{"formula": "ordered Ga0.75Al0.25P", "sg": "#156", "case": "neutral phosphorus vacancy (VP) (site 3 of 4), 32-atom cell", "xc": "DFT (PBEsol)", "mean radial displacement of the defect's first coordination shell (positive outward) [angstrom]": -0.146, "maximum host-atom displacement [angstrom]": 0.317}
{"formula": "ordered InTe0.5Se0.5", "sg": "#1", "case": "neutral tellurium-on-selenium antisite (TeSe) (site 4 of 4), 32-atom cell", "xc": "PBE+D3(BJ)", "mean radial displacement of the defect's first coordination shell (positive outward) [angstrom]": 0.090, "maximum host-atom displacement [angstrom]": 0.116}
{"formula": "quaternary Heusler VFeCoAl", "sg": "#216", "case": "neutral cobalt vacancy (Vac_Co), 32-atom cell", "xc": "DFT (r2SCAN)", "remark": "doubtful", "mean radial displacement of the defect's first coordination shell (positive outward) [angstrom]": -0.062, "maximum host-atom displacement [angstrom]": 0.069}
{"formula": "ordered Hf0.25Zr0.75O2", "sg": "#38", "case": "neutral oxygen vacancy (VO) (site 4 of 6), 24-atom cell", "xc": "DFT (PBEsol)", "mean radial displacement of the defect's first coordination shell (positive outward) [angstrom]": -0.043, "maximum host-atom displacement [angstrom]": 0.100}
{"formula": "ordered MgSn0.5Ge0.5O3", "sg": "#146", "case": "neutral germanium vacancy (VGe), 40-atom cell", "xc": "DFT (PBE)", "mean radial displacement of the defect's first coordination shell (positive outward) [angstrom]": 0.295, "maximum host-atom displacement [angstrom]": 0.345}
{"formula": "ordered Si0.5Ge0.5", "sg": "#1", "case": "neutral germanium vacancy (VGe) (site 1 of 6), 24-atom cell", "xc": "DFT (PBE)", "remark": "doubtful: the cell, or its vacuum, may be too small for this result", "mean radial displacement of the defect's first coordination shell (positive outward) [angstrom]": 0.189, "maximum host-atom displacement [angstrom]": 0.862}
{"formula": "In2GaSb3", "sg": "#156", "case": "neutral indium vacancy (VIn) (site 1 of 2), 24-atom cell", "xc": "DFT (r2SCAN)", "mean radial displacement of the defect's first coordination shell (positive outward) [angstrom]": -0.337, "maximum host-atom displacement [angstrom]": 0.397}
{"formula": "ordered Sc0.75Al0.25N", "sg": "#139", "case": "neutral nitrogen vacancy (VN) (next to 1 Al and 5 Sc), 32-atom cell", "xc": "DFT (PBE)", "mean radial displacement of the defect's first coordination shell (positive outward) [angstrom]": 0.061, "maximum host-atom displacement [angstrom]": 0.108}
{"formula": "InGa2AlO6", "sg": "R3", "case": "neutral Ga-on-In antisite, 40-atom cell", "xc": "DFT (r2SCAN)", "mean radial displacement of the defect's first coordination shell (positive outward) [angstrom]": -0.112, "maximum host-atom displacement [angstrom]": 0.155}
{"formula": "ScGe2SbTe5", "sg": "#156", "case": "neutral tellurium-on-germanium antisite (TeGe) (site 1 of 2), 36-atom cell", "xc": "rev-vdW-DF2", "mean radial displacement of the defect's first coordination shell (positive outward) [angstrom]": 0.138, "maximum host-atom displacement [angstrom]": 0.168}
{"formula": "ordered MgGe0.5Si0.5N2", "sg": "#7", "case": "neutral magnesium-on-germanium antisite (MgGe), 32-atom cell", "xc": "DFT (PBE)", "mean radial displacement of the defect's first coordination shell (positive outward) [angstrom]": 0.155, "maximum host-atom displacement [angstrom]": 0.182}
{"formula": "CsKNiF6", "sg": "F-43m", "case": "neutral K vacancy, 36-atom cell", "xc": "DFT (PBEsol)", "mean radial displacement of the defect's first coordination shell (positive outward) [angstrom]": 0.151, "maximum host-atom displacement [angstrom]": 0.165}
{"formula": "AlBNAs", "sg": "#1", "case": "neutral nitrogen vacancy (VN), 36-atom cell", "xc": "DFT (PBEsol)", "mean radial displacement of the defect's first coordination shell (positive outward) [angstrom]": 0.263, "maximum host-atom displacement [angstrom]": 1.242}
{"formula": "rock-salt ZrC", "sg": "Fm-3m", "case": "neutral Zr vacancy, 32-atom cell", "xc": "DFT (PBE)", "mean radial displacement of the defect's first coordination shell (positive outward) [angstrom]": 0.105, "maximum host-atom displacement [angstrom]": 0.105}
{"formula": "PbSnSe2Te", "sg": "R3m", "case": "neutral Pb-on-Sn antisite, 35-atom cell", "xc": "rVV10", "mean radial displacement of the defect's first coordination shell (positive outward) [angstrom]": 0.131, "maximum host-atom displacement [angstrom]": 0.171}
{"formula": "Co4GeSi3", "sg": "R3", "case": "neutral Si-on-Ge antisite, 32-atom cell", "xc": "DFT (PBEsol)", "mean radial displacement of the defect's first coordination shell (positive outward) [angstrom]": -0.025, "maximum host-atom displacement [angstrom]": 0.034}
{"formula": "RbKTiCl₆", "sg": "F-43m", "case": "neutral K on the Rb site, 36-atom supercell", "xc": "DFT (PBEsol)", "mean radial displacement of the defect's first coordination shell (positive outward) [angstrom]": -0.023, "maximum host-atom displacement [angstrom]": 0.025}
{"formula": "LiPd2Sb", "sg": "#225", "case": "neutral lithium-on-antimony antisite (LiSb), 32-atom cell", "xc": "DFT (PBE)", "mean radial displacement of the defect's first coordination shell (positive outward) [angstrom]": -0.032, "maximum host-atom displacement [angstrom]": 0.032}
{"formula": "GeSi9", "sg": "Cm", "case": "neutral Si vacancy (site 8 of 9), 30-atom cell", "xc": "DFT (r2SCAN)", "mean radial displacement of the defect's first coordination shell (positive outward) [angstrom]": -0.087, "maximum host-atom displacement [angstrom]": 0.120}
{"formula": "ZnAl6SiN8", "sg": "#6", "case": "neutral zinc-on-nitrogen antisite (ZnN) (site 5 of 6), 32-atom cell", "xc": "DFT (PBE)", "mean radial displacement of the defect's first coordination shell (positive outward) [angstrom]": 0.330, "maximum host-atom displacement [angstrom]": 0.405}
{"formula": "L12 Mg3Sn", "case": "neutral magnesium-on-tin antisite (MgSn), 32-atom cell", "xc": "DFT (r2SCAN)", "mean radial displacement of the defect's first coordination shell (positive outward) [angstrom]": 0.015, "maximum host-atom displacement [angstrom]": 0.019}
{"formula": "RuPdSi4", "sg": "#166", "case": "neutral silicon-on-ruthenium antisite (SiRu), 24-atom cell", "xc": "DFT (PBE)", "mean radial displacement of the defect's first coordination shell (positive outward) [angstrom]": 0.071, "maximum host-atom displacement [angstrom]": 0.075}
{"formula": "delafossite PtCoO2", "case": "neutral cobalt vacancy (VCo), 28-atom cell", "xc": "DFT (PBEsol)", "mean radial displacement of the defect's first coordination shell (positive outward) [angstrom]": 0.081, "maximum host-atom displacement [angstrom]": 0.083}
{"formula": "Mg2Cu3Ag", "sg": "#166", "case": "neutral magnesium vacancy (VMg), 24-atom cell", "xc": "DFT (LDA)", "mean radial displacement of the defect's first coordination shell (positive outward) [angstrom]": -0.023, "maximum host-atom displacement [angstrom]": 0.325}